First-principles data

alpha-quartz silica, carbon–vacancy defect pair (C$_{\mathrm{Si}}$–V$_{\mathrm{O}}$), net spin 0 μB at charge +2 and 1 μB at charge +1, in a metastable form at charge +2 by r²SCAN (remark: one charge is never the lowest (negative U); one vibration describes it poorly; such values missed their lab check) → Huang Rhys factor (charge +2, from the geometry of charge +1) 58, effective phonon energy (charge +2, along the +2/+1 configuration coordinate) 34 meV, Huang Rhys factor (charge +1, from the geometry of charge +2) 49, effective phonon energy (charge +1, along the +2/+1 configuration coordinate) 50 meV